Computed values

When BaPdPt2O6 (space group Cmmm) (on the lattice of SrPdPt2O6) is calculated with GGA-PBEsol, the lowest zone-center optical phonon frequency (negative if imaginary) is 65.46 cm^-1.
When AgBaRbSe4V (space group I-4) is calculated with HSE, the heat of formation is -1.14 eV per atom.
We ran SOGGA on RbLiPtF6 (space group P312) (remark: without LO-TO splitting) and found that its highest phonon wavenumber at q = 0 (without LO–TO splitting) is 588 cm^-1.
We ran GGA-PBEsol on AlN3ScY (space group P3m1) and found that its heat of formation is -1.63 eV per atom.
We ran r²SCAN on BrN3Sr (space group P2_1/m) (in the unit cell of SrN3Cl) (remark: without LO-TO splitting) and found that its highest phonon wavenumber at q = 0 (without LO–TO splitting) is 2176 cm^-1.
When CuAu-ordered Ga0.5Al0.5N (under 5 GPa pressure) is calculated with PBE0, the calculated smallest valence-to-conduction band gap at the same k-point is 5.095 eV.
When SrFePtP2 (space group I-4m2) is calculated with LDA (VWN), the electronic density of states near the Fermi level (within about 0.2 eV) is 0.675 states/eV per atom.
We ran vdW-DF-cx on MnO4Pd (space group P-1) and found that its net magnetic moment μ is 0.00 μ_B/atom.
When B2C2Lu (space group P4/mbm) is calculated with GGA-PBEsol, the electronic density of states near the Fermi level (within about 0.2 eV) is 0.155 states/eV per atom.
We ran r²SCAN on O3PbTi (space group Imma) and found that its highest Γ-point phonon frequency of the simulation cell is 764.4 cm^-1.
We ran LDA on Al2CuLiSeTe3 (space group P1) and found that its hole effective mass (harmonic mean over directions) is 0.397 mₑ.
When ordered ZnSe0.125Te0.875 (space group P3m1) is calculated with GGA-PBEsol, the Voigt–Reuss–Hill shear modulus is 23.91 GPa, the Young's modulus (Voigt–Reuss–Hill average) is 62.10 GPa, the elastic tensor component C11 is 85.29 GPa, the elastic tensor component C12 is 38.02 GPa and the elastic tensor component C13 is 28.38 GPa.
When Cu2ZnI3Cl (space group Cm) is calculated with GGA-PBEsol, the compression modulus is 29 GPa.
When CoNiZnZr (space group F-43m) is calculated with r²SCAN, the electronic density of states near the Fermi level (within about 0.2 eV) is 0.814 states/eV per atom and the average Fermi velocity is 3.129 10⁵ m/s.
When GeO4Ti (space group I-4m2) (biaxial ε∥ = -2.4%, (001) plane) is calculated with rigid-ion Morse (force field), the E_strained − E_unstrained is 13.69 meV/atom and the avg. in-plane stress (+ = tension) is -8.454 GPa.
We ran optPBE-vdW on Be2CdS4Zn (space group Pm) and found that its Voigt–Reuss–Hill shear modulus is 37.12 GPa, its Young's modulus (Voigt–Reuss–Hill average) is 95.08 GPa, its Poisson's ratio (Voigt–Reuss–Hill average) is 0.281, its longitudinal wave velocity of the polycrystalline aggregate is 5.784 km/s and its S-wave velocity of the polycrystalline material is 3.193 km/s.
When CdZn4Se4Te (space group Imm2) (at 2 GPa) is calculated with HSE, the calculated smallest valence-to-conduction band gap at the same k-point is 1.746 eV.
We ran HSE on Ba2Ge3Rh2Si3 (space group C2) (-1.5% uniaxial strain parallel to [001]) and found that its mean atomic volume is 19.9 Å3/atom.
When GeLaNPd (space group P4/nmm) is calculated with AM05, the electronic density of states near the Fermi level (within about 0.2 eV) is 0.400 states/eV per atom.
We ran PET-OMat-S (machine-learned potential) on AsIn4PSb2 (space group P3m1) and found that its Voigt–Reuss–Hill shear modulus is 20.05 GPa, its Young's modulus (Voigt–Reuss–Hill average) is 51.83 GPa, its elastic tensor component C11 is 69.51 GPa, its elastic tensor component C12 is 31.57 GPa, its elastic tensor component C13 is 22.14 GPa and its elastic tensor component C33 is 84.49 GPa.
When NY2 (space group I4_1/amd) is calculated with OFR2, the electronic density of states near the Fermi level (within about 0.2 eV) is 0.988 states/eV per atom.
We ran HISS+SOC on Hg2MgTe4Zn (space group P-4m2) and found that its me* is 0.09 mₑ.
When BeCd4S5 (space group I-4) (under 2 GPa pressure) is calculated with r²SCAN+D3(BJ), the mean atomic volume is 21.7 Å3/atom.
When MoNb2Ta3W6 (space group Immm) is calculated with r²SCAN, the electronic density of states near the Fermi level (within about 0.4 eV) is 0.597 states/eV per atom, the highest Γ-point phonon frequency of the simulation cell is 259.6 cm^-1 and the enthalpy of mixing ΔH_mix from the Immm end members TaW2Mo and TaW2Nb is -5.704 meV/atom.
When WTlOBr4 (space group C2/m) (+1.6% biaxial strain in the (100) plane) is calculated with optB88-vdW, the electronic density of states near the Fermi level (within about 0.2 eV) is 0.894 states/eV per atom.
When SSb2SeTe2 (space group P-1) is calculated with LDA, the heat of formation is -0.11 eV per atom.
We ran r²SCAN on Pt3S5Se (space group P3m1) (remark: doubtful: it includes the strain energy of another functional's geometry) and found that its heat of formation is -0.46 eV per atom.
When DyO8V2Y (space group I-4m2) is calculated with PBEsol+U (remark: doubtful), the hole effective mass (harmonic mean over directions) is 3.966 mₑ.
We ran GGA-PBEsol on Ge2LuPd2 (space group I4/mmm) and found that its electronic density of states near the Fermi level (within about 0.2 eV) is 0.508 states/eV per atom, its unscreened plasma energy averaged over polarisation directions is 5.449 eV, its basal-plane Drude plasma energy ħω_p is 4.574 eV, its ħω_p,c is 6.873 eV, its bulk resistivity × MFP, directional mean is 11.17 10⁻¹⁶ Ω m² and its resistivity–mean free path product in the basal plane is 14.87 10⁻¹⁶ Ω m².
When Al3As2P (space group I-4m2) is calculated with GGA-PBEsol, the mean atomic volume is 22.1 Å3/atom.
When Cu3Pd3V2 (space group C222) is calculated with GGA-PBEsol (remark: not the ground state), the compression modulus is 197 GPa.
We ran r²SCAN on KZnP (space group P63/mmc) and found that its heat of formation is -0.59 eV per atom.